Simulation summary

r2SCAN meta-GGA run on ordered Cd₀.₅Hg₀.₅S (No. 156), +2% [0001] uniaxial strain, lateral dimensions fixed finished: calculated E_gap = 0.4 eV